DFT results

C4H2N2S4 (P2_1/c), P = 4.5 GPa | r2SCAN+rVV10 | density of states within about 0.4 eV of the Fermi energy: 0.155 states/eV per atom
NbVReMoB4 (Amm2), +0.5% biaxial strain in the (100) plane | DFT-PBEsol | density of states within about 0.4 eV of the Fermi energy: 0.439 states/eV per atom | elastic strain energy: 0.954 meV atom⁻¹ | mean in-plane normal stress in the tension-positive convention: 3.036 GPa